Calculated properties

[spin-polarised G0W0@r2SCAN] NiSnF4 (P-1, triclinic), start: r²SCAN: lowest empty d level relative to the conduction band minimum (G0W0 on top of r²SCAN) = 0.20 eV
[spin-polarised G0W0@r2SCAN] KMg2FeAlSi3O12 (P1), start: r²SCAN: lowest empty d level relative to the conduction band minimum (G0W0 on top of r²SCAN) = 0.00 eV
[spin-polarised G0W0@r2SCAN] AgCrO4 (P-1, triclinic), start: r²SCAN: lowest empty d level relative to the conduction band minimum (G0W0 on top of r²SCAN) = 0.00 eV
[spin-polarised G0W0@r2SCAN] SrNi4O8 (R-3m, rhombohedral), start: r²SCAN: lowest empty d level relative to the conduction band minimum (G0W0 on top of r²SCAN) = 0.00 eV
[spin-polarised G0W0@r2SCAN] NaCaMnO4 (Cmcm, orthorhombic), start: r²SCAN: lowest empty d level relative to the conduction band minimum (G0W0 on top of r²SCAN) = 0.00 eV
[spin-polarised G0W0@r2SCAN] Mg4VO5 (I4/m, tetragonal), start: r²SCAN: lowest empty d level relative to the conduction band minimum (G0W0 on top of r²SCAN) = 1.60 eV
[spin-polarised G0W0@r2SCAN] BaCrTeO6 (C2, monoclinic), start: r²SCAN: lowest empty d level relative to the conduction band minimum (G0W0 on top of r²SCAN) = 0.00 eV